First-principles data

crystal	space group	system	functional	result
1T-TiSe2	-	sheared by +1.5% between the [1-100] and [0001] axes	rVV10	density of states within about 0.2 eV of the Fermi level 0.337 states/eV per atom; mean Fermi velocity 3.322 10⁵ m/s; energy relative to the unstrained cell 0.207 meV/atom; shear stress 0.196 GPa
Y3GeTeSe	C2	-	r2SCAN meta-GGA	density of states within about 0.4 eV of the Fermi level 0.313 states/eV per atom; highest zone-centre vibration of the computed cell 212.7 cm⁻¹; energy of mixing from Y3GeTe2 and Y3GeSe2 in the Immm structure 19.24 meV/atom